When GaIn₃N₄(112̄0) surface (R3m, No. 160) (6.9 Å thin film) is calculated with DFT (PBEsol), the surface energy is 1.38 J/m2.

We ran PBE0@PBE on AlGaN₂(0 1 0) surface (Cm, No. 8) (7.9 Å thin film) and found that its computed band gap is 4.08 eV.

We ran PBE+D3(BJ) on a two-dimensional crystal of LaCeTe₆ (Amm2, No. 38) (2-layer slab) and found that its computed band gap is 0.00 eV.

When neutral Sb_Ga in GaBSb₂ (P4̄m2, No. 115) (64-atom supercell) is calculated with r²SCAN+D3(BJ) (remark: doubtful), the net spin moment of the cell is 0.214 μB and the largest spin moment on one atom is 0.011 μB.

We ran WC on CuAl2-type In₂Ag(1 0 1) surface (8.9 Å thin film) (remark: doubtful) and found that its density of states within about 0.2 eV of the Fermi level is 0.348 states/eV per atom.

When neutral v_Se in t-elemental selenium (supercell size: 27 atoms, reference: pure elements) is calculated with WC (remark: doubtful: it includes the strain energy of another functional's geometry), the formation energy is 1.24 eV.

We ran DFT (PBEsol) on NiCoFe₂(1 1 0) surface (P4/mmm, No. 123) (6.1 Å thin film) and found that its net magnetic moment is 2.03 μB/atom.

When neutral Snᵢ in SnZrHf₂O₈ (Fmm2, No. 42) (supercell size: 24 atoms, reference: pure elements) is calculated with SCAN (remark: doubtful: it includes the strain energy of another functional's geometry), the formation energy is 9.47 eV.